{"formula": "monoclinic hafnium(IV) oxide", "case": "C interstitial, charge +2, C1 symmetry, local vibrational mode: the highest of 3", "xc": "r2SCAN", "mode kinetic energy fraction on the defect C": 0.64, "modal KE fraction (O neighbour, 1.31 Å from defect C)": 0.28, "modal KE fraction (O neighbour, 1.33 Å from defect C)": 0.08}
{"formula": "wurtzite gallium mononitride", "sg": "No. 186", "case": "F interstitial, charge -1, C3v symmetry, local vibrational mode: the 3rd highest of 4 found about its light atoms, 2-fold degenerate, in a phonon gap", "xc": "r2SCAN", "remark": "further local modes may be missing", "mode kinetic energy fraction on the defect F": 0.68, "modal KE fraction (N neighbour, 2.30 Å from defect F)": 0.04, "fractional contribution to the mode's kinetic energy from the larger contributor of 2 nitrogen atoms 2.31 Å from the defect's fluorine": 0.04, "fractional contribution to the mode's kinetic energy from the smaller contributor of 2 nitrogen atoms 2.31 Å from the defect's fluorine": 0.04, "modal KE fraction (N neighbour, 2.42 Å from defect F)": 0.03, "fractional contribution to the mode's kinetic energy from the larger contributor of 2 nitrogen atoms 2.43 Å from the defect's fluorine": 0.03}
{"formula": "diamond cubic elemental silicon", "case": "complex formed by a substitutional Ge dopant and an O interstitial, charge 0, C1 but nearly Cs symmetry, local vibrational mode: the highest of 2, an asymmetric Si-O-Si stretch", "xc": "r2SCAN", "mode kinetic energy fraction on the defect O": 0.80, "mode KE fraction on one Si at 1.61 Å from defect O (higher of 2 values)": 0.10, "lower of the kinetic energy distribution (KED) fractions for the 2 silicon atoms 1.61 Å from the defect's oxygen": 0.10, "angle between ⟨111⟩ and the displacement of the defect O atom [deg]": 1}
{"formula": "zinc-blende Si0.5Ge0.5", "sg": "No. 216", "case": "substitutional N on the Si site, an ordered alloy, charge +1, Td symmetry, local vibrational mode: the only one, 3-fold degenerate", "xc": "r2SCAN", "mode kinetic energy fraction on the defect N": 0.60, "largest single-atom fractional contribution to the mode kinetic energy among the 4 Ge neighbors 2.14 Å away from the N of the defect": 0.02, "2nd highest kinetic energy distribution (KED) fraction among the 4 germanium atoms 2.14 Å from the defect's nitrogen": 0.02, "3rd highest kinetic energy distribution (KED) fraction among the 4 germanium atoms 2.14 Å from the defect's nitrogen": 0.02, "mode KE fraction on one Ge at 2.14 Å from defect N (4th highest of 4 values)": 0.02}
{"formula": "monoclinic zirconium(IV) oxide", "sg": "No. 14", "case": "C interstitial, charge +2, C1 symmetry, local vibrational mode: the highest of 3", "xc": "r2SCAN", "mode kinetic energy fraction on the defect C": 0.63, "modal KE fraction (O neighbour, 1.31 Å from defect C)": 0.27, "modal KE fraction (O neighbour, 1.32 Å from defect C)": 0.09}
{"formula": "4H-carborundum", "case": "complex formed by antisite C on the Si sublattice and substitutional Ti on the Si site, 4H polytype, charge 0, C1 symmetry, local vibrational mode: the highest of 5 found about its light atoms, mostly of atoms other than the defect's C, in a phonon gap", "xc": "r2SCAN", "remark": "the defect has a further local mode, which wasn't calculated", "squared amplitude of the mode's normalized mass-weighted eigenvector on one C atom 1.66 Å from the defect's C": 0.28, "squared amplitude of the mode's normalized mass-weighted eigenvector on one C atom 1.70 Å from the defect's C": 0.14, "squared amplitude of the mode's normalized mass-weighted eigenvector on one C atom 1.63 Å from the defect's C": 0.10, "mode kinetic energy fraction on the defect C": 0.06, "squared amplitude of the normalized mass-weighted eigenvector on a nearby C atom (larger value of 2 such atoms)": 0.06, "squared amplitude of the mode's normalized mass-weighted eigenvector on one C atom 1.69 Å from the defect's C": 0.03}
{"formula": "diamond-cubic germanium", "sg": "No. 227", "case": "complex formed by a H interstitial and a H interstitial, at the measured lattice, charge 0, Cs symmetry, local vibrational mode: the 2nd highest of 4, mainly a rattling of the whole H2 molecule", "xc": "r2SCAN", "remark": "the cell may be too small; less sure, as it changed much in a smaller cell", "proportion of the vibrational mode's kinetic energy carried by one atom of the defect's hydrogen pair": 0.60, "modal KE fraction on the other defect H": 0.39, "angular deviation from ⟨110⟩ of the motion of one atom of the defect's hydrogen pair [deg]": 15}
{"formula": "Si2N2O (disilicon dinitride oxide)", "sg": "No. 36", "case": "complex formed by antisite O on the N sublattice and a H interstitial, charge 0, C1 symmetry, local vibrational mode: the 2nd highest of 2, a bend or wag of H across its bond to Si, in a phonon gap", "xc": "r2SCAN", "mode kinetic energy fraction on the defect H": 0.43, "squared amplitude of the normalized mass-weighted eigenvector on a Si atom 1.46 Å from the defect H": 0.17, "squared amplitude of the normalized mass-weighted eigenvector on a nearby N atom (larger value of 2 such atoms)": 0.11, "mode kinetic energy fraction on the smaller contributor of 2 nearby N atoms": 0.10}
{"formula": "cubic diindium trioxide", "case": "complex formed by substitutional Al on the In site and substitutional C on the O site, charge +4, C1 symmetry, local vibrational mode: the 3rd highest of 7 found about its light atoms", "xc": "r2SCAN", "remark": "further local modes may be missing", "fractional contribution to the mode's kinetic energy from the larger contributor of 2 oxygen atoms 1.28 Å from the defect's carbon": 0.31, "fractional contribution to the mode's kinetic energy from the smaller contributor of 2 oxygen atoms 1.28 Å from the defect's carbon": 0.29, "mode kinetic energy fraction on the defect C": 0.20, "mode kinetic energy fraction on the defect Al": 0.14, "modal KE fraction (O neighbour, 1.75 Å from defect Al)": 0.05}
{"formula": "InGaZnO4", "sg": "P2/m", "case": "vacancy of Zn next to interstitial H, Ga and Zn ordered in rows, charge -1, Cs symmetry, local vibrational mode: the 3rd highest of 3, a bend or wag of H across its bond to O", "xc": "r2SCAN", "mode kinetic energy fraction on the defect H": 0.80, "modal KE fraction (O neighbour, 0.98 Å from defect H)": 0.09}
{"formula": "α-aluminum(III) oxide", "sg": "No. 167", "case": "complex formed by substitutional C on the O site and a H interstitial, charge -1, C1 symmetry, local vibrational mode: the highest of 4, mainly a stretch of C-H", "xc": "r2SCAN", "mode kinetic energy fraction on the defect H": 0.93, "mode kinetic energy fraction on the defect C": 0.07, "angle between the c axis and the displacement of the defect H atom [deg]": 47}
{"formula": "alpha-quartz silicon(IV) oxide", "case": "complex formed by substitutional N on the O site and a Na interstitial, charge +1, C1 symmetry, local vibrational mode: the highest of 2, an asymmetric Si-N-Si stretch, in a phonon gap", "xc": "r2SCAN", "mode kinetic energy fraction on the defect N": 0.34, "mode KE fraction on one nearby O": 0.30, "squared amplitude of the normalized mass-weighted eigenvector on a Si atom 1.72 Å from the defect N": 0.05, "squared amplitude of the normalized mass-weighted eigenvector on a Si atom 1.73 Å from the defect N": 0.04, "angle between the c axis and the displacement of the defect N atom [deg]": 57}
{"formula": "B1 magnesium monoxide", "case": "complex formed by substitutional B on the Mg site and a H interstitial, charge +2, Cs symmetry, local vibrational mode: the 3rd highest of 7", "xc": "r2SCAN", "mode kinetic energy fraction on the defect B": 0.73, "fractional contribution to the mode's kinetic energy from the larger contributor of 2 oxygen atoms 1.40 Å from the defect's boron": 0.11, "fractional contribution to the mode's kinetic energy from the smaller contributor of 2 oxygen atoms 1.40 Å from the defect's boron": 0.11, "angle between ⟨110⟩ and the displacement of the defect B atom [deg]": 1}
{"formula": "2H-WSe2", "sg": "P63/mmc", "case": "vacancy of W next to interstitial H, 2H polytype, at the measured lattice, charge -1, C2v symmetry, local vibrational mode: the highest of 3, an asymmetric W-H-W stretch", "xc": "r2SCAN", "remark": "the ground state's spin is unsure; may depend on the cell's size and k-points", "mode kinetic energy fraction on the defect H": 1, "angle between the c axis and the displacement of the defect H atom [deg]": 90}
{"formula": "ordered Hf0.5Zr0.5O2", "sg": "No. 7", "case": "complex formed by the O vacancy and a H interstitial, polar orthorhombic phase, Hf and Zr in alternate (001) planes, charge -3, at a 3-fold site of O, C1 symmetry, local vibrational mode: the 2nd highest of 3", "xc": "r2SCAN", "mode kinetic energy fraction on the defect H": 0.98}
{"formula": "beta-trisilicon tetranitride", "case": "complex formed by substitutional C on the Si site and substitutional O on the N site, charge +1, Cs symmetry, local vibrational mode: the 2nd highest of 3", "xc": "r2SCAN", "mode kinetic energy fraction on the defect C": 0.60, "fractional contribution to the mode's kinetic energy from the larger contributor of 2 nitrogen atoms 1.41 Å from the defect's carbon": 0.10, "fractional contribution to the mode's kinetic energy from the smaller contributor of 2 nitrogen atoms 1.41 Å from the defect's carbon": 0.10, "modal KE fraction (N neighbour, 1.38 Å from defect C)": 0.04, "angle between the c axis and the displacement of the defect C atom [deg]": 1}